compound & symmetry & method & result \\
\hline
NbWAl & I4mm & r2SCAN & ρλ figure of merit for basal-plane transport 22.06 10⁻¹⁶ Ω m²; ρ$_0$ × λ (∥ c) 15.03 10⁻¹⁶ Ω m² \\
SrTi$_2$Pt$_2$ & I4/mmm & PBEsol & ρλ figure of merit for basal-plane transport 14.39 10⁻¹⁶ Ω m²; ρ$_0$ × λ (∥ c) 26.46 10⁻¹⁶ Ω m²; ν$_{VRH}$ 0.326; longitudinal wave speed c$_L$ in a polycrystal 4.317 km/s; isotropic aggregate V$_S$ 2.194 km/s; θ$_D$^el 267.8 K \\
Zr$_2$Ti$_3$Ir & R$\bar{3}$m & PBEsol & ρλ figure of merit for basal-plane transport 16.28 10⁻¹⁶ Ω m²; ρ$_0$ × λ (∥ c) 13.25 10⁻¹⁶ Ω m²; ν$_{VRH}$ 0.327; longitudinal wave speed c$_L$ in a polycrystal 5.263 km/s; isotropic aggregate V$_S$ 2.670 km/s; θ$_D$^el 341.5 K \\
TaMoCN & R3m & r2SCAN & ρλ figure of merit for basal-plane transport 7.344 10⁻¹⁶ Ω m²; ρ$_0$ × λ (∥ c) 39.12 10⁻¹⁶ Ω m² \\
SrZrPt$_2$ & P4/mmm & r2SCAN & ρλ figure of merit for basal-plane transport 13.29 10⁻¹⁶ Ω m²; ρ$_0$ × λ (∥ c) 18.20 10⁻¹⁶ Ω m² \\
RuRhNiAl3 & P4mm & PBEsol & ρλ figure of merit for basal-plane transport 13.85 10⁻¹⁶ Ω m²; ρ$_0$ × λ (∥ c) 25.61 10⁻¹⁶ Ω m²; ν$_{VRH}$ 0.261; longitudinal wave speed c$_L$ in a polycrystal 6.838 km/s; isotropic aggregate V$_S$ 3.888 km/s; θ$_D$^el 551.3 K \\
Pt$_3$Rh & P$\bar{6}$m2 & PBEsol & ρλ figure of merit for basal-plane transport 4.335 10⁻¹⁶ Ω m²; ρ$_0$ × λ (∥ c) 6.439 10⁻¹⁶ Ω m² \\
Ti$_2$AlC & R$\bar{3}$m & r2SCAN & ρλ figure of merit for basal-plane transport 13.07 10⁻¹⁶ Ω m²; ρ$_0$ × λ (∥ c) 70.39 10⁻¹⁶ Ω m²; ΔE (vs. P63/mmc phase) 45.42 meV atom⁻¹ \\